## Na₂CoRuO₄ (010) surface [C2/m, No. 12], 6.1 Å slab
PBEsol results
remark: doubtful: it includes the strain energy of another functional's geometry
surface energy: 1.38 J/m2

## Cd₂SSe (11-20) surface [P3m1, No. 156], 4.2 Å slab
PET-MAD-S 1.6 (machine-learned potential) results
surface energy: 0.33 J/m2